{"formula": "orthorhombic ordered In0.5Al0.5As", "sg": "No. 38", "xc": "DFT-r2SCAN", "remark": "doubtful", "density of states within about 0.2 eV of the Fermi energy [states/eV per atom]": 0.501, "average electron speed at the Fermi level [10⁵ m/s]": 6.178}
{"formula": "orthorhombic ordered Mg0.5Zn0.5F2", "sg": "No. 65", "xc": "DFT (LDA)", "arithmetic mean of the Voigt and Reuss shear moduli [GPa]": 43.00, "E_VRH [GPa]": 115.5}